DFT results

a-InGaZnO4 at a low density of 5.24 g/cm³, O atom (bonded to 2 In and 2 Zn; 3.43 Å from the defect) at interstitial H (charge +1; as a hydroxyl; nearest metals Zn at 2.5 Å, Zn at 2.6 Å, Zn at 2.6 Å, In at 2.7 Å and In at 3.2 Å) by r²SCAN (remark: such values missed their lab check; a learned potential made the glass; includes a lasting rearrangement of the glass) => C_Q (e²qQ/h) of ¹⁷O 1.30 MHz, electric-field-gradient (EFG) asymmetry η 0.32